Compound & Space group & System & Theory & Remark & Result \\
\hline
gaseous Cl2 & - & name: chlorine & binary-encounter-Bethe (BEB) theory on G0W0 levels//ωB97X-D3(BJ) & not checked against measurements & total electron-impact ionization cross section at 12 eV 0.0845 Å²; total electron-impact ionization cross section at 15 eV 0.760 Å²; total electron-impact ionization cross section at 20 eV 2.41 Å²; total electron-impact ionization cross section at 30 eV 4.63 Å²; total electron-impact ionization cross section at 50 eV 6.42 Å²; total electron-impact ionization cross section at 70 eV 6.73 Å² \\
AlN(10-10) facet whose top Al atoms each carry one NH2 and whose top N atoms each carry one H & - & etch step *Al + *NH + HF(g) + NH3(g) → *Al-F + *NH-H + NH3(g) (HF splitting its H-F bond over Al and NH, with NH3 as the proton's relay), 0.93 nm² slab model & r2SCAN+rVV10 & other bonds change too & zero-point correction to the reaction energy (from the separated reactants to the separated products) 0.12 eV \\
Cl-exchanged Ge(111):H (one H per top Ge atom) with 0.8 H per nm² converted to Cl & - & A = 1.25 nm² per surface cell & r2SCAN+rVV10 & - & mean Bader charge before the modification (surface Ge bonded to 1 Cl of the added atoms) 0.31 e; mean Bader charge after the modification (surface Ge bonded to 1 Cl of the added atoms) 0.45 e; mean length of the intact back bonds to Ge before the modification (surface Ge bonded to 1 Cl of the added atoms) 2.438 Å; mean length of the intact back bonds to Ge after the modification (surface Ge bonded to 1 Cl of the added atoms) 2.441 Å \\
amorphous In-Ga oxide (In:Ga = 1:1) & - & O atom (bonded to 3 In and 1 Ga at 1.87 to 2.45 Å), defect-free, quenched sample 5 & HSE06 on r2SCAN geometries & such values missed their lab check; a learned potential made the glass & quadrupole coupling C_Q of ¹⁷O 2.76 MHz \\
diamond cubic Si & Fd-3m & substitutional In atom complexed with interstitial Ni (In_Si–Ni_i), net spin moment: 1 μB for charge 0, 0 μB for charge -1, metastable defect configuration for charge -1 & HISS & such values missed their lab check & vertical emission energy if radiative (electron capture at charge 0) 0.27 eV; vertical photoionization energy (electron release from charge -1) 0.49 eV; vertical emission energy if radiative (hole capture at charge -1) 0.93 eV; vertical photoionization energy (hole release from charge 0) 1.15 eV \\
Bi_W substitutional defect in amorphous WSi2 & - & avg. over sites & PBEsol on r2SCAN geometries & not checked against measurements; a learned potential made the glass; some hops don't start from their lowest state; other atoms move most in some hops; some hops end in hardly any well; sites were chosen for an easy hop of the host's atom & barrier to hop into a neighbouring W vacancy 0.63 eV \\
ordered Hf0.5Zr0.5O2 & Pc & substitutional Y impurity at the Zr site complexed with a substitutional Y impurity at the Zr site (Y_Zr–Y_Zr), polar orthorhombic phase, Hf and Zr in alternate (001) planes, charge -1, spin 1/2, about C1 symmetry, nucleus: Y with 8 O at 2.15 to 3.05 Å, part of the defect, 2.4 Å from the atom with the most spin & DD-PBE0 on HSE06 geometries & this charge is never the stable one; the isotropic part lacks core polarization & isotropic ⁸⁹Y hyperfine coupling a 1.06 MHz; axial ⁸⁹Y hyperfine coupling b (A∥ = a + 2b) -0.60 MHz \\
first transition state in the aqueous oxidation of the Ge-Si bond of Ge(OH)3-SiH3 (a cluster model of SiGe) by H2O2 with HF & - & 3 further explicit waters, etchant at 1 mol/L, its parts already together, multistep oxidation; at this point: Si-F forms and 2 H transfers & ωB97M-V/SMD//B3LYP-D4 & - & Ge-Si Wiberg bond order (bond to the leaving group) 0.91; intrinsic atomic orbital charge on the central Ge 1.31 e; intrinsic atomic orbital charge on the leaving Si 0.49 e \\
reaction Hacac* → acac* + H* on Al-terminated Ni2Al3(10-11) & - & Hacac: acetylacetone (enol), acac: acetylacetonate & optB88-vdW//rev-vdW-DF2 & the same calculation in rev-vdW-DF2 missed its lab check & activation barrier from the adsorbed reactant 1.14 eV; energy of the transition state relative to the gas-phase reactant -1.83 eV \\
step HfF* + H* → Hf* + HF* on Si-terminated HfSi(210) with axes ordered b < c < a & - & - & harmonic transition-state theory on r2SCAN+rVV10//rev-vdW-DF2 & the same calculation in rev-vdW-DF2 missed its lab check on barriers & log10 of the backward rate constant in s⁻¹ (300 °C, per site at unit coverages) 10.4 \\
α-cristobalite SiO2(101) with 4.9 single silanols per nm² & - & reaction In-O-H* + ZnEt2 → In-O-ZnEt* + C2H6 (next cycle's ligand exchange; following O-H* + InMe3 → O-InMe2* + CH4 and then O-InMe2* + H2O → O-InMe(OH)* + CH4 and then O-InMe(OH)* + H2O → O-In(OH)2* + CH4; the grafted In is bonded to one O and one OH of the surface), 1.63 nm² cell & transition-state theory on HSE06-D3(BJ)//r2SCAN+rVV10 & r2SCAN+rVV10 missed its lab check on barriers; the starting surface has a lower form & log10 of the rate constant of crossing the barrier in s⁻¹ (from the adsorbed state, 300 °C) 5.8; log10 of the rate constant of crossing the barrier in s⁻¹ (from the adsorbed state, 400 °C) 6.7 \\
film of HfO2 on SiO2-covered Si(001) & - & O atom (bonded to 3 Hf at 2.01 to 2.21 Å; 0.3 Å from the defect's centre; 3.2 Å into the amorphous HfO2 from the SiO2/HfO2 interface nearest the channel's upper face) at an O vacancy (charge +2; 3.5 Å into the amorphous HfO2 from the SiO2/HfO2 interface nearest the channel's upper face) in a stack & HSE06 ΔSCF & atoms' shifts narrowly missed their lab check; one small model of the interface; atoms move off their sites; the defect has rebonded away from its first site; a final state kept from drawing electrons into an empty level & core-level O 1s binding-energy shift (relative to the same atom without the defect) 1.01 eV \\
a-InGaZnO (In:Ga:Zn = 3:1:1) & - & O atom (bonded to 2 In and 1 Ga; 3.18 Å from the defect) at an O vacancy holding one H (charge -1; as H on metal; the missing O was bonded to 2 In and 2 Zn; nearest metals Zn at 1.8 Å, Zn at 1.9 Å, In at 2.1 Å, In at 2.6 Å and Zn at 3.7 Å) & LAK on r2SCAN geometries & such values missed their lab check; a learned potential made the glass; it may ionize in a larger cell; metals trap two of the electrons, and in HSE06 such forms are almost never as stable as charge +1 & quadrupole coupling C_Q of ¹⁷O 4.41 MHz \\
amorphous Ga-Zn oxide (Ga:Zn = 5:1) & - & Zn atom (bonded to 4 O; 2.87 Å from the defect) at interstitial H (charge +1; as a hydroxyl; nearest metals Ga at 2.4 Å, Ga at 2.4 Å, Ga at 2.8 Å, Zn at 2.9 Å and Ga at 3.0 Å) & r2SCAN & such values missed their lab check; a learned potential made the glass; the sign means little, as η is near 1 & quadrupole coupling C_Q of ⁶⁷Zn 16.2 MHz; field-gradient asymmetry η 0.94 \\
H3O⁺-assisted cleavage of the Si–Ge bond by HF in water for the Si(OH)3-GeH3 cluster model of SiGe & - & 3 extra explicit H2O, [preassociated etchant] = 1 M, associative mechanism & r2SCAN-D4/SMD//B3LYP-D4 & this method missed its lab check; in ωB97M-V/SMD it lies below a neighboring minimum, so is no barrier from that side & Gibbs energy of the third transition state relative to the separated reactants (2 H transfers, 25 °C) 50.2 kJ/mol \\
monoclinic ZrO2(-111) bearing 4.5 bridging OH per nm² (hydroxylated) & - & reaction O-H* + Si2Cl6 → O-Si(SiCl3)Cl2* + HCl (first ligand exchange; SiCl3 = trichlorosilyl), lateral cell size 1.33 nm² & HSE06-D3(BJ)//r2SCAN+rVV10 & the saddle covers only part of the step & theoretical gap of the thin slab with its surface states (at the transition state) 4.19 eV \\